Simulation summary

Within r²SCAN-L, RhLaSi₃ in I4mm is found to have a mean atomic volume of 18 Å³ per atom.